{"compound": "AlTi₃HfN₃", "space_group": "P-3m1", "system": "+1.2% [0001] uniaxial strain", "method": "LDA", "strain-induced change in total energy [meV per atom]": 1.669, "uniaxial tensile stress (negative in compression) [GPa]": 3.918}
{"compound": "HfSi₂O₆", "space_group": "C222", "method": "PBE0", "theoretical VBM–CBM gap [eV]": 7.27}